| crystal | symmetry | case | functional | remark | formation energy from the elements [eV/atom] | measured |
|---|---|---|---|---|---|---|
| Li3N-type sodium nitride | - | - | GGA-PBEsol | - | 0.26 | - |
| α-sodium metavanadate | - | - | GGA-PBEsol | - | -2.36 | formation enthalpy -1145 kJ/mol, or -2.373 eV/atom (monoclinic, 298 K) |
| ThCo$_{2}$Si$_{2}$ | No. 139 | - | rVV10 | doubtful: it includes the strain energy of another functional's geometry | -0.71 | - |
| TiCuAl$_{4}$ | No. 129 | - | PET-OMAD-S (machine-learned potential) | - | 0.06 | - |
| YSc2AlGa2N6 | Pmm2 | - | RPBE | doubtful: it includes the strain energy of another functional's geometry | -1.02 | - |
| HfTi$_{3}$Si$_{2}$Ge$_{2}$ | No. 69 | - | GGA-PBE | - | -0.46 | - |
| Si$_{12}$C$_{10}$SnGe | No. 38 | - | MACE-MPA-0 (machine-learned potential) | - | -0.01 | - |
| Sc$_{3}$TaO$_{7}$ | No. 20 | - | MACE-MPA-0+D3(BJ) (machine-learned potential) | - | -3.49 | - |
| AlInN$_{2}$ | No. 8 | - | GGA-PBE | - | -0.60 | - |
| B$_{2}$AlN$_{3}$ | No. 119 | - | PET-OMat-S (machine-learned potential) | - | -1.05 | - |
| MgZrNi$_{2}$In | No. 65 | - | GGA-PBE | doubtful: it includes the strain energy of another functional's geometry | -0.31 | - |
| In₄TeSeS₂ | No. 8 | two-dimensional crystal, thickness 1 layer | vdW-DF-cx | - | -0.44 | - |